{"compound": "Ta2Nb3Hg", "space_group": "Cmmm", "method": "DFT-PBEsol", "D(E) averaged from about 0.2 eV below to about 0.2 eV above E_F [states/eV per atom]": 0.932, "Voigt–Reuss–Hill shear modulus [GPa]": 63.98, "E_VRH [GPa]": 172.2, "Hill-averaged Poisson ratio": 0.345, "polycrystalline longitudinal sound velocity [km/s]": 4.552, "v_t (polycrystal) [km/s]": 2.211}
{"compound": "Hf2Co", "space_group": "I4/mcm", "method": "DFT-HSE06", "D(E) averaged from about 0.2 eV below to about 0.2 eV above E_F [states/eV per atom]": 0.718}
{"compound": "Co6PdCu", "space_group": "Pmm2", "method": "DFT-PBEsol", "D(E) averaged from about 0.2 eV below to about 0.2 eV above E_F [states/eV per atom]": 0.967, "spin polarization near E_F [%]": -68.11, "maximum atom-resolved spin moment [μ_B]": 1.648}
{"compound": "CaNi2Sb2", "space_group": "P4/nmm, #129", "method": "HSE12s", "D(E) averaged from about 0.2 eV below to about 0.2 eV above E_F [states/eV per atom]": 0.366}
{"compound": "YCo2P2", "space_group": "P4/nmm", "system": "on the lattice of YRh2P2", "method": "DFT-r2SCAN", "D(E) averaged from about 0.2 eV below to about 0.2 eV above E_F [states/eV per atom]": 0.540, "spin polarization near E_F [%]": -20.36, "maximum atom-resolved spin moment [μ_B]": 1.092}
{"compound": "In2Sb2S3Te3", "space_group": "P2/m, #10", "system": "+1.2% shear strain between [100] and [010]", "method": "TM", "D(E) averaged from about 0.2 eV below to about 0.2 eV above E_F [states/eV per atom]": 0.222}
{"compound": "Os6BSi2", "space_group": "P-62m, #189", "system": "on the lattice of Fe6BSi2", "method": "SOGGA", "D(E) averaged from about 0.2 eV below to about 0.2 eV above E_F [states/eV per atom]": 0.530}
{"compound": "HfWS2Se2", "space_group": "P-3m1, #164", "method": "rVV10", "D(E) averaged from about 0.2 eV below to about 0.2 eV above E_F [states/eV per atom]": 0.293, "Voigt–Reuss–Hill shear modulus [GPa]": 29.47, "E_VRH [GPa]": 71.72, "elastic stiffness constant C11 [GPa]": 131.9, "elastic stiffness constant C12 [GPa]": 19.61, "elastic stiffness constant C13 [GPa]": 15.45}